DFT results

cubic silver astatide (AgAt) in F4̄3m, (110) surface, slab thickness = 14.1 Å by r²SCAN+D3(BJ) (remark: doubtful: the cells may differ in a second way, such as a distortion that only some of them made, so their differences needn't come from the stated change) -> conduction band minimum below the vacuum level 4.5 eV